Q: What does transition-state theory on HSE06-D3(BJ)//r2SCAN+rVV10 give for the reaction C3H9OSi* + H2 → C3H10OSi + H* at a full inhibitor layer of (dimethylamino)trimethylsilane (bound by SiMe3(NMe2) + H* → SiC3H9* + C2H7N; 2.7 per nm²) on amorphous MoO3 with 4.1 OH per nm² (a model of molybdenum's native oxide) (1.46 nm² cell, gas at 10 Pa) (remark: r2SCAN+rVV10 missed its lab check on layers' densities and losses; a higher saddle may lie on the way; one patch of a glass that a learned potential made)?
A: The Arrhenius activation energy Ea with the adsorbed state as initial state, T = 250 °C is 1.01 eV, the log10(k/s⁻¹) from the adsorbed state at 250 °C is 1.5, the log10(k_rev/s⁻¹) at 250 °C is 4.7 and the log10 of the reaction probability at 250 °C is -13.0.

Task: estimate the transition-state theory on r2SCAN+rVV10 result for the reaction RuO4 → RuO4* (between the inhibitors) at a full inhibitor layer of butanoic acid (bound by nPrCOOH → C4H7O2* + ½ H2; 6.1 per nm²), less one molecule per cell, on bare Cu(111) (1.48 nm² cell, gas at 10 Pa) (remark: not checked against measurements; from a constrained structure, not a true saddle; the adsorbed precursor is ionized, so this holds only at about one per cell; the inhibitors move aside, over an unknown barrier; the top may be a constrained point on the way into the layer; with estimated vibrations).
Answer: Arrhenius activation energy Ea with the adsorbed state as initial state, T = 250 °C 0.21 eV, log10(A / s⁻¹) for the reaction from the adsorbed state at 250 °C 12.1 and log10(k/s⁻¹) from the adsorbed state at 250 °C 10.0

Q: What does transition-state theory on r2SCAN+rVV10 give for the reaction N-H* + SiH3Me → N-SiH2Me* + H2 (SiH3Me = methylsilane) on amorphous Si₃N₄ surface with 4.3 NH₂ nm⁻² and 4.3 NH nm⁻² (1.16 nm² cell, gas at 10 Pa) (remark: this method missed its lab check on sticking probabilities; its edge-sharing tetrahedra may be unusually reactive; one patch of a glass that a learned potential made; the slab has a lower form)?
A: The Arrhenius activation energy Ea with the adsorbed state as initial state, T = 250 °C is 1.29 eV, the log10(A / s⁻¹) for the reaction from the adsorbed state at 250 °C is 10.6, the log10(k/s⁻¹) from the adsorbed state at 250 °C is -1.9, the log10(k_rev/s⁻¹) at 250 °C is -8.4 and the log10 of the reaction probability at 250 °C is -14.8.

Task: estimate the transition-state theory on ωB97M-V//r2SCAN+rVV10 result for the reaction CH3S* + H2 → MeSH + H* at a full inhibitor layer of methanethiol (bound by MeSH + OH* → CH3S* + H2O; 4.5 per nm²) on OH-terminated amorphous Al₂O₃ (7.2 OH nm⁻²) (1.11 nm² cell, gas at 10 Pa) (remark: r2SCAN+rVV10 missed its lab check on layers' densities and losses; one patch of a glass that a learned potential made; the slab has a lower form).
Answer: Arrhenius activation energy Ea with the adsorbed state as initial state, T = 250 °C 1.76 eV, log10(k/s⁻¹) from the adsorbed state at 250 °C -6.6, log10(k_rev/s⁻¹) at 250 °C 1.5, Arrhenius activation energy for desorption of the gaseous product at 250 °C 0.51 eV, log10 of the desorption rate constant of the gaseous product in s⁻¹ at 250 °C 10.9 and log10 of the reaction probability at 250 °C -19.2